Calculated properties

hydroxylated m-ZrO₂(001) (7.5 bridging OH nm⁻²), reaction O-H* + O-Ta(NMe2)4* → (O)2Ta(NMe2)3* + HNMe2 (later ligand exchange; following O-H* + Ta(NMe2)5 → O-Ta(NMe2)4* + HNMe2; the grafted Ta is bonded to two O of the surface), 1.07 nm² cell
functional: r²SCAN+rVV10
H-N distance at the transition state (a bond that the reaction forms): 1.54 Å
O-H distance at the transition state (a bond that the reaction breaks): 1.07 Å
Zr-N distance at the transition state (a bond that the reaction breaks): 3.64 Å
Ta-N distance at the transition state (a bond that the reaction breaks): 2.17 Å

α-cristobalite SiO2(101) with 4.9 single silanols per nm², reaction O-Ta(NMe2)4* + H2S → O-Ta(NMe2)3(SH)* + HNMe2 (co-reactant's ligand exchange; following O-H* + Ta(NMe2)5 → O-Ta(NMe2)4* + HNMe2; the grafted Ta is bonded to one O of the surface), 1.63 nm² cell
functional: r²SCAN+rVV10
H-N distance at the transition state (a bond that the reaction forms): 1.52 Å
Ta-S distance at the transition state (a bond that the reaction forms): 4.28 Å
S-H distance at the transition state (a bond that the reaction breaks): 1.50 Å
Ta-N distance at the transition state (a bond that the reaction breaks): 2.11 Å
lower bound on the transition state's imaginary frequency: 262 cm-1

OH/H-terminated GaAs(110), with one OH per surface Ga and one H per surface As, reaction O-H* + Ti(NMe2)4 → O-Ti(NMe2)3* + HNMe2 (first ligand exchange), 1.35 nm² cell
functional: r²SCAN+rVV10
H-N distance at the transition state (a bond that the reaction forms): 1.47 Å
Ti-O distance at the transition state (a bond that the reaction forms): 2.27 Å
O-H distance at the transition state (a bond that the reaction breaks): 1.08 Å
Ti-N distance at the transition state (a bond that the reaction breaks): 2.09 Å
lower bound on the transition state's imaginary frequency: 168 cm-1

Co(0001) clean surface, reaction NH3 → NH2* + H* (dissociative adsorption), 0.84 nm² cell
functional: r²SCAN+rVV10
H-N distance at the transition state (a bond that the reaction breaks): 1.43 Å
lower bound on the transition state's imaginary frequency: 1284 cm-1

germanium (100)-(2×1) surface passivated with one OH and one H per dimer, OH groups in a line on one side of the dimer row, reaction O-H* + Sn(NMe2)4 → O-Sn(NMe2)3* + HNMe2 (first ligand exchange), 1.28 nm² cell
functional: r²SCAN+rVV10
H-N distance at the transition state (a bond that the reaction forms): 1.37 Å
Sn-O distance at the transition state (a bond that the reaction forms): 2.42 Å
O-H distance at the transition state (a bond that the reaction breaks): 1.14 Å
Sn-N distance at the transition state (a bond that the reaction breaks): 2.14 Å
lower bound on the transition state's imaginary frequency: 406 cm-1

hydroxylated monoclinic HfO2(-111), with 2.3 terminal OH and 2.3 bridging OH per nm², reaction O-Zr(NMe2)3* + H2O → O-Zr(NMe2)2(OH)* + HNMe2 (co-reactant's ligand exchange; following O-H* + Zr(NMe2)4 → O-Zr(NMe2)3* + HNMe2; the grafted Zr is bonded to two O of the surface), 1.31 nm² cell
functional: r²SCAN+rVV10
H-N distance at the transition state (a bond that the reaction forms): 1.51 Å
Zr-O distance at the transition state (a bond that the reaction forms): 2.43 Å
O-H distance at the transition state (a bond that the reaction breaks): 1.06 Å
Zr-N distance at the transition state (a bond that the reaction breaks): 2.23 Å
lower bound on the transition state's imaginary frequency: 127 cm-1